compound  symmetry  system  theory  remark  result
HCOOH* → COOH* + H* on Rh(111) precovered with 9.9 F/nm²  -  slab area 1.01 × 10⁻¹⁴ cm² per cell  rev-vdW-DF2  not checked against measurements  energy change of the surface reaction, each species adsorbed on its own 0.26 eV
monoclinic ZrO2  P21/c, monoclinic  Si_Zr-Cl_O, q = +1, 3-fold coordinated O site, host O–Zr bond lengths 2.05–2.16 Å  r2SCAN meta-GGA  such values missed their lab check  initial-state chemical shift of the oxygen 1s binding energy for one atom 3.3 Å from the centre of the defect, referenced to the perfect lattice 0.23 eV; initial-state chemical shift of the oxygen 1s binding energy for one atom 3.6 Å from the centre of the defect, referenced to the perfect lattice 0.11 eV; initial-state chemical shift of the oxygen 1s binding energy for one atom 3.9 Å from the centre of the defect, referenced to the perfect lattice 0.22 eV; initial-state chemical shift of the oxygen 1s binding energy for one atom 4.0 Å from the centre of the defect, referenced to the perfect lattice 0.16 eV; initial-state chemical shift of the oxygen 1s binding energy for one atom 4.2 Å from the centre of the defect, referenced to the perfect lattice 0.34 eV; initial-state chemical shift of the oxygen 1s binding energy for one atom 5.1 Å from the centre of the defect, referenced to the perfect lattice 0.31 eV
ZnF2(110) with one added ZnF2 unit  -  reaction Zn* + 2 F* + 2 HBr(g) → ZnBr2(g) + 2 HF(g) at the added Zn atom (originally bonded to 5 F), 1.65 nm² cell  rev-vdW-DF2//r2SCAN+rVV10  r2SCAN+rVV10 missed its lab check on which materials etch  overall reaction energy per atom removed 0.25 eV
Si-site vacancy close to the SiO2/Si0.75Ge0.25(001) interface with relaxed Si0.75Ge0.25  -  1.2 Å into the Si0.75Ge0.25 from interface 1, at a site bonded to 1 Ge + 1 O + 2 Si  TASK  one site in one model; includes a wider rearrangement of the stack; its rebonding leaves an atom further out short of a bond; not converged with the cell's size; the same calculation in HSE06 missed its lab check  spacing of the (q/q−1) and (q+1/q) charge transition levels, U_eff = ε(q/q−1) − ε(q+1/q), at q = -1 0.43 eV
hexagonal V2AlC  P63/mmc, hexagonal  N_i defect, lowest-energy site, N coordinated by 3 Al and 2 V, N from NH3 with H2 as by-product  PBEsol on rescaled r2SCAN geometries  not checked against measurements  solution energy E_sol excluding zero-point energy 0.41 eV; solution energy including r2SCAN zero-point energy 0.01 eV
hexagonal Ru  P63/mmc, hexagonal  random substitution of ruthenium by sulfur, concentration of 12.0 per 100 host sites  LDA on PBEsol geometries  many defects may have changed form on relaxing  density of states at the Fermi level 0.86 states/(eV atom)
orthorhombic ZrSi2  Cmcm, orthorhombic  Ru_Zr defect  r2SCAN meta-GGA  not checked against measurements  heat of solution of ruthenium (references: bulk Ru and bulk Zr) 2.62 eV
cubic SiC  F-43m, cubic  interstitial Si at the Si core of the 90° Shockley partial, Burgers vector 1/6⟨112⟩, line along ⟨110⟩, glide plane (111), core structure: glide set, with the double-period reconstruction, one defect per 12.3 Å of line  dielectric-dependent r2SCAN hybrid on r2SCAN geometries  the same calculation in r2SCAN missed its lab check in Si; the core shifts or is rebuilt, so it depends on the defects' spacing; an electronic state is unsure  defect–dislocation interaction energy at E_F = E_g/2 above the VBM, attraction counted as positive, charge +2 at the core and +3 in bulk 3.45 eV
amorphous In-Ga-Zn oxide (In:Ga:Zn = 5:1:6)  -  O atom (neighbours Zn at 1.88 Å (which has 3 O), In at 2.04 Å (3 O), In at 2.15 Å (6 O); 2.84 Å from the defect) at an O vacancy holding one H (charge 0; as H on metal; the missing O was bonded to 1 In, 1 Ga and 1 Zn; nearest metals Ga at 2.0 Å, In at 2.1 Å, Zn at 2.5 Å, Zn at 3.3 Å and Zn at 3.7 Å)  LAK on r2SCAN geometries  a learned potential made the glass; it may ionize in a larger cell; this form is never the stable one in HSE06  s-orbital spin population in the atom's PAW sphere 0.003 electrons; atomic p spin population (PAW sphere) 0.055 electrons
SiH2I adsorbed on CsCl-type RuSi(110), Ru/Si termination, F precoverage 12.3 nm⁻²  -  slab area 0.97 × 10⁻¹⁴ cm² per cell  rev-vdW-DF2  the surface itself rearranges; the layer rearranges into a lower form than its reference; an adsorbed state may be short-lived; the layer has a lower arrangement that the search missed; may include a further rebuilding of the surface  net charge of the adsorbed species by Bader analysis 0.51 e; change in work function due to adsorption -0.83 eV; highest unscaled harmonic adsorbate frequency ω_max 2217 cm^-1
amorphous Ga2O3  -  Ga atom (bonded to 5 O; 2.50 Å from the defect) at an O vacancy with one H 3.0 Å away (charge -1; as H on metal; the missing O was bonded to 3 Ga; the metals nearest to the vacant site are Ga at 1.0 Å, Ga at 1.8 Å, Ga at 2.5 Å, Ga at 3.0 Å and Ga at 3.2 Å)  HSE06 on r2SCAN geometries  such values missed their lab check; a learned potential made the glass; metals trap two of the electrons; includes a lasting rearrangement of the glass  ⁷¹Ga QCC (C_Q) -13.3 MHz
initially bare rutile GeO2(110) surface at HCl coverage of 5.6 nm⁻²  -  periodic surface cell, 1.07 nm² in area  r2SCAN+rVV10  from a provisional projection; sensitive to the slab's thickness  mean ICOHP in the starting surface of the oxygen–germanium back bonds that remain intact, surface O subsequently bonded to 1 added H -7.64 eV; ⟨ICOHP⟩ of intact O–Ge backbonds, after modification, surface O with 1 added H -5.30 eV
the aqueous cleavage of the Ge-Ge bond of Ge(GeH3)(OH)F-GeH3 (a cluster model of germanium) by OH⁻  -  3 further explicit waters, etchant at 1 mol/L, associative path  ωB97M-V/C-PCM//B3LYP-D4  this method missed its lab check; ωB97M-V's barriers for Ge and SiGe are far above those from measured etch rates  Δ‡G at 25 °C (greatest increase from the reactants or any preceding local minimum) 67.0 kJ/mol; log10 of the per-bond transition state theory rate in s⁻¹ at 25 °C in 1 M etchant 1.0
gas-phase protolysis MoH2(EtCp)2 + HCOOH → MoH(EtCp)2(HCOO) + H2  -  -  transition-state theory with Eckart tunneling on r2SCAN-D4//ωB97X-D3(BJ)  the same calculation in ωB97M-V missed its lab check on rates  log10(k_∞/cm³ molecule⁻¹ s⁻¹) at 100 °C -32.1; log10(k_∞/cm³ molecule⁻¹ s⁻¹) at 200 °C -28.4; log10(k_∞/cm³ molecule⁻¹ s⁻¹) at 300 °C -26.0; log10(k_∞/cm³ molecule⁻¹ s⁻¹) at 400 °C -24.2
β-phase Si3N4 (10-10) surface functionalized with NH2 at 4.5 groups/nm² and NH at 4.5 groups/nm²  -  etch step (*N)3SiF + HF(g) → (*N)2SiF2 + *NH (HF breaking the Si-N back bond), simulation box with 1.32 nm² in-plane area  r2SCAN+rVV10  not checked against measurements  reactant adsorption energy (negative if bound) -0.95 eV; E(product) − E(separated reactants) -0.49 eV; relative energy of the product at the best site found (separated reactants as zero) -0.69 eV
hexagonal La2O3  -  Y_La-F_O, lowest-energy configuration for each charge state  HSE06 hybrid DFT  not checked against measurements  relaxation volume at charge -1, Fermi level at the top of the valence band 6.7 Å3; relaxation volume ΔV_rel of the -1 charge state, Fermi energy at the conduction band edge 5.8 Å3; dE_f/dε_∥ ((001) biaxial strain, tension positive, charge state -1, E_F = E_VBM) -99 meV/%; strain sensitivity of the defect formation energy under [100] uniaxial tensile stress, signed minimum over orientations (q = -1, Fermi level at VBM) -32 meV/%; upper limit over orientations of the formation energy vs. tensile strain slope, uniaxial stress along [100], charge -1, Fermi energy at the valence band edge 4 meV/%